ZnSe [P4/nmm, No. 129], isolated sheet, 2 layers / PBE+D3(BJ) / E_vac − E_CBM: 3.78 eV; vs experimental value: ZnSe (F-43m): electron affinity = 4.09 eV (300 K)
fcc Pt (001), 17.6 Å film / PBEsol / mean nearest-neighbour distance: 2.750 angstrom / height difference between the highest and lowest nuclei in the film: 15.54 angstrom / closest atom–atom distance: 2.729 angstrom
HfTiO₄ (100) [C2/m, No. 12], 10.0 Å film / PW91 (remark: doubtful: it includes the strain energy of another functional's geometry) / surface energy σ: 1.10 J m-2
Li₂VAlO₄, thin (100)-oriented layer, about 10 Å thick (on the ordered crystal's own axes) / HSE03 / computed VBM–CBM gap: 2.65 eV
N-phase NaNbO₃ (112̄0), 8.2 Å film / BLYP / E_vac − E_CBM: 3.93 eV
delta-AuSn [P63/mmc], (10-10) surface, 3.8 Å film / PBE / mean nearest-neighbour distance: 2.795 angstrom / height difference between the highest and lowest nuclei in the film: 1.940 angstrom / closest atom–atom distance: 2.795 angstrom
TiPtSi (010) [Pnma, No. 62], 5.7 Å film / CHGNet 0.3.0+D3(BJ) (machine-learned potential) / surface energy σ: 1.63 J m-2
bcc Ta (110), 13.9 Å film / BLYP / surface energy σ: 1.76 J m-2; vs experimental value: Ta (bcc, Im-3m): mean surface energy = 2.8 J/m²
InSc5N5Sb [P3m1], Zn substituting for Sc (site 5 of 5), 1 in 15 / MACE-MPA-0 (machine-learned potential) / ΔE_sub: 4.34 eV
Ge₇Si₃ [Cm, No. 8], neutral lithium at an interstitial site, 30-atom cell / PBEsol / max. displacement of host atoms: 0.104 angstrom
AuCd, thin (112̄0)-oriented layer, about 8 Å thick / PBEsol / lattice constant a: 4.639 angstrom / unit cell dimension b: 5.226 angstrom / mean nearest-neighbour distance: 2.809 angstrom / vertical distance between the top and bottom atoms: 6.223 angstrom
orthorhombic tridymite (SiO₂) [C222₁, No. 20], (110) facet, 4.4 Å film / PBEsol / surface energy σ: 0.57 J m-2; vs experimental value: SiO2 (amorphous): mean surface energy = 0.259 J/m² (296 K, heat of solution)